MgZn5S4Se2 [P3m1], Se(S)^0 (site 1 of 4), 36-site supercell, all Δμ = 0 relative to the elemental phases / r2SCAN meta-GGA / ΔE_f: 0.3 eV